Calculated properties

According to MACE-MPA-0+D3(BJ) (machine-learned potential), Ag₃AsO₃ (space group R3c) has an average volume per atom of 13.9 Å^3/atom. At the PBEsol level, intermetallic Fe₄Co₃ (space group I4/mmm) (at 4 GPa) shows a net spin moment of 2.23 μB per atom. At the MS-PBEl level, BiIrF₆ (bismuth iridium fluoride) (space group R3̄) (remark: doubtful: it includes the strain energy of another functional's geometry) shows a formation energy of -1.61 eV/atom. According to r2SCAN, ZrTiNbSb (zirconium titanium niobium antimonide) (space group I4/mmm) has a formation energy of -0.40 eV/atom. At the r2SCAN level, CaRhPdGe₂ (calcium rhodium palladium germanide) (space group I4̄m2) shows an average volume per atom of 18.2 Å^3/atom. According to PBEsol, intermetallic FeTi₂Ga₂ (space group P4/mbm) ((001)-plane biaxial strain: +3%, cell clamped out of plane) has a net spin moment of 0.20 μB per atom. According to TM, Sn3S2Se2Te2 (space group P3m1) (remark: doubtful: it includes the strain energy of another functional's geometry) has a formation energy of -0.35 eV/atom. According to r2SCAN, YScTi4Co2 (space group Pm) (at 5 GPa) has an average volume per atom of 17.0 Å^3/atom. According to r2SCAN, intermetallic VPd₄Au₃ (space group Fmmm) has a distance from V to its farthest first-shell neighbor of 2.846 angstrom. At the evGW0@PBEsol level, ZrMoWO8 (space group Cm) (+0.75% uniaxial strain along [010]) shows a calculated minimum direct band gap of 5.000 eV. At the r2SCAN level, Cu₂Te₂Se (space group C2/m) shows an average DOS within approximately ±0.2 eV of the Fermi level of 0.529 states/eV per atom. According to HSE06, BaPtGe₃ (barium platinum germanide) (space group I4mm) has a calculated band gap E_g of 0.00 eV. According to AM05, CrRh6Pt (space group P4/mmm) has an average DOS within approximately ±0.2 eV of the Fermi level of 1.169 states/eV per atom, a degree of spin polarisation around E_F of 9.33 % and a largest local magnetic moment (spin contribution) of 1.134 μ_B. According to DD-r2SCANH, C5H4N2O3Se2 (space group P-1) has a calculated band gap E_g of 4.34 eV. At the PBEsol level, intermetallic Ni₄Cu₃In₃ (space group P2/m) (remark: without LO-TO splitting) shows a maximum zone-center phonon frequency (no LO-TO splitting) of 274 1/cm. According to SG4, AlSb (aluminum antimonide) (space group Cmcm) has a softest optical mode frequency at q = 0 (negative if unstable) of 60.46 1/cm. According to HSE06, intermetallic W₂IrPt (space group Pmmm) (remark: doubtful: it includes the strain energy of another functional's geometry) has a formation energy of -0.27 eV/atom. At the WC level, Pb2AlTaO6 (space group Fm-3m) shows a formation energy of -2.26 eV/atom. According to optB88-vdW, intermetallic Hf₅MoRu₄ (space group P4/mmm) has an average volume per atom of 17.2 Å^3/atom. At the PET-OMat-S (machine-learned potential) level, SrPtH₄ (strontium platinum hydride) (space group Immm) (shear strain of +1.12% between the [001] and [100] directions) shows a strain energy of 0.070 meV atom⁻¹ and a shearing stress of 0.119 GPa. At the PBEsol level, Rb₂SrSn₂S₄ (rubidium strontium tin sulfide) (space group C2/m) shows a formation energy of -1.11 eV/atom. According to vdW-DF-cx, intermetallic LiAu₄ (space group Immm) has a calculated band gap E_g of 0.00 eV. At the PBEsol level, intermetallic MgTiFe₄ (space group F4̄3m) (ε_[111] = -0.5%, uniaxial) (remark: doubtful) shows an average volume per atom of 12.3 Å^3/atom. According to LDA, intermetallic Sc₄IrCo (space group P4/mmm) has a degree of spin polarisation around E_F of 3.57 %, a largest local magnetic moment (spin contribution) of 0.344 μ_B, a magnetocrystalline anisotropy energy (positive for an easy axis) of -0.001 meV atom⁻¹, a MAE density (easy axis if positive) of -0.012 MJ/m³ and a μ_orb of the most magnetic element of 0.017 μ_B.